DFT results

## B2AsSb [R3m, no. 160], +3% strain along [1-100], no Poisson relaxation
r²SCAN results
energy difference ΔE with respect to the unstrained lattice: 11.18 meV atom⁻¹
longitudinal stress in uniaxial tension (+) or compression (−): 7.327 GPa

## wurtzite-derived Zn3MoN4, -3% equibiaxial strain in (001)
r²SCAN+SOC results
energy difference ΔE with respect to the unstrained lattice: 20.64 meV atom⁻¹
average in-plane stress (tensile positive): -9.353 GPa

## orthorhombic zinc silicon nitride [Pna21, no. 33], +5.4% shear, axes [001] and [100]
vdW-DF-cx results
energy difference ΔE with respect to the unstrained lattice: 8.485 meV atom⁻¹
τ: 4.858 GPa

## MgZnSn2As4 [I-4], +2% biaxial strain in the (100) plane
r²SCAN+D3(BJ)-ATM results
energy difference ΔE with respect to the unstrained lattice: 5.003 meV atom⁻¹
average in-plane stress (tensile positive): 1.504 GPa

## 21R-silicon carbide, under uniaxial strain of +3.6% in the [1-100] direction
PET-OMAD-S+D3(BJ) (machine-learned potential) results
energy difference ΔE with respect to the unstrained lattice: 17.84 meV atom⁻¹
longitudinal stress in uniaxial tension (+) or compression (−): 15.51 GPa

## Bi2OS2 [Ibam], +1.5% shear strain between [100] and [001]
PBEsol results
energy difference ΔE with respect to the unstrained lattice: 0.314 meV atom⁻¹
τ: 0.318 GPa

## GaAlNP [P3m1, no. 156], +4.5% strain along [0001], no Poisson relaxation
PBEsol results
energy difference ΔE with respect to the unstrained lattice: 24.20 meV atom⁻¹
longitudinal stress in uniaxial tension (+) or compression (−): 10.64 GPa

## molybdenum dinitride (MoN2) [P63/mmc, no. 194], under uniaxial strain of +0.8% in the [1-100] direction
optB86b-vdW results
energy difference ΔE with respect to the unstrained lattice: 0.742 meV atom⁻¹
longitudinal stress in uniaxial tension (+) or compression (−): 3.552 GPa

## MgZn4SeTe4 [Imm2, no. 44], under uniaxial strain of +2.4% in the [001] direction
LDA results
energy difference ΔE with respect to the unstrained lattice: 2.065 meV atom⁻¹
longitudinal stress in uniaxial tension (+) or compression (−): 1.052 GPa

## hcp Al [P63/mmc], -1.6% uniaxial strain along [0001]
r²SCAN results
remark: doubtful
energy difference ΔE with respect to the unstrained lattice: 2.480 meV atom⁻¹

## ScAlN2 [I41/amd], -3% biaxial strain in the (110) plane
mBEEF results
energy difference ΔE with respect to the unstrained lattice: 33.34 meV atom⁻¹
average in-plane stress (tensile positive): -18.61 GPa

## CdGaSbS [R3m, no. 160], -2.4% equibiaxial strain in (11-20), other strain components zero
PBEsol results
energy difference ΔE with respect to the unstrained lattice: 15.70 meV atom⁻¹
average in-plane stress (tensile positive): -3.539 GPa